According to r²SCAN, for the best-conducting or the mean polarisation, Li1 Pt2 Ti1 in Fm-3m, No. 225 (remark: above a zero of ε1 at 2.06 eV that is too damped to count) has an energy of the first plasmon for the polarisation of highest conductivity or averaged over polarisations of 10.31 eV.
At the r²SCAN+rVV10, from the Fermi surface level, Lu2PbC in P63/mmc shows a mean plasma energy ħω_p of 4.67 eV.
According to r2SCAN, Au1 Hg1 Mg4 in Pmc2₁, No. 26 has a solar-weighted absorptance of a planar surface of 21 %, a quasi-static Q_LSPR (−ε1/ε2) at 633 nm of 1.10, a reflectance at 633 nm of 77 %, a T_vis (daylight, 10 nm thick film) of 21 %, a reflectance contrast between polarisations at 633 nm of 4 points and an intermediate-to-maximum principal plasma frequency ratio of 0.91.
According to r2SCAN, Cu1 Lu1 S2 in P3m1, No. 156 has a hole density-of-states effective mass of 1.236 m0 and an energy separation between the highest and second-highest valence bands at the VBM k-point of 0.00 eV.
According to r2SCAN, Ba2 Nb1 O6 Pb1 in Fm-3m, No. 225 has a total magnetic moment per atom of 0.0 μB per atom.
At the r2SCAN level, Al2 B4 Sc1 in Immm, No. 71 shows a logarithmic average phonon frequency ω_log in r2SCAN of 52.5 meV and a λ⟨ω²⟩ (r2SCAN) of 653 meV².
According to r2SCAN, La1 Sb1 Te1 in P4/nmm, No. 129 has a mean atomic volume of 32 A^3/atom.
At the r²SCAN+rVV10 level, Al1 Br2 Hg2 S1 in C2/m, No. 12 shows a mass density of 6.00 g/cc and a cohesive energy of 2.65 eV per atom.
According to rev-vdW-DF2, Mo1 S2 Se2 Ta1 in P-6m2, No. 187 has a ΔHf of -0.9 eV per atom.
At the rev-vdW-DF2 level, H4 I3 In2 P1 in P3m1, No. 156 shows a ΔHf of -0.2 eV per atom.
At the the Bethe-Salpeter equation (on r²SCAN's bands) level, VSbO4 in C2/c shows an Eb^BSE (lowest singlet exciton) of 0.366 eV, an E(first bright exciton) − E(S1) of 0.000 meV, a total oscillator strength density of the lowest-lying bright exciton of 2.17 per nm³, a f_osc (first bright exciton, optimal polarization) of 6.5 per nm³ and a singlet–triplet energy gap ΔEST of 129.4 meV.
According to r²SCAN, from the optical spectrum, Na3MgPd2Cd4 in P4/mbm has an intraband plasma frequency of 4.34 eV.
At the r²SCAN+rVV10 level, Cl3 Li1 Mg1 in R-3, No. 148 shows a mean atomic volume of 20 A^3/atom.
At the scattering in proportion to the density of states in r²SCAN with spin-orbit coupling level, As1 H1 Mg1 Sr1 in P3m1, No. 156 (temperature: 600, doping: 20) shows a thermopower at 600 K for electron doping of 10²⁰ cm⁻³ in the DOS scattering model of -174 uV/K and a thermoelectric power for 10²⁰ holes/cm³ at 600 K in the DOS scattering model of 79 uV/K.
According to HSE06, Ga1 Li1 Nb1 Rh1 in F-43m, No. 216 has a computed energy band gap of 1.0 eV.
According to r2SCAN, Be4 Br1 F6 I1 in C2, No. 5 has a ΔHf of -2.8 eV per atom.